With r2SCAN, we obtain for CsPN$_2$ (C2/c, monoclinic) a distance to the next valence band of 1.28 eV.
Calculations on Na$_4$Sn$_2$Si$_3$O$_{12}$ (R$\bar{3}$c, rhombohedral) with r2SCAN yield a distance to the next valence band of 0.07 eV.
With r2SCAN+rVV10, we obtain for Na$_2$BeGeCl$_6$ (R3, rhombohedral) a distance to the next valence band of 1.17 eV.
With r2SCAN, we obtain for YScO$_2$Se (P2$_1$/m, monoclinic) a distance to the next valence band of 0.29 eV.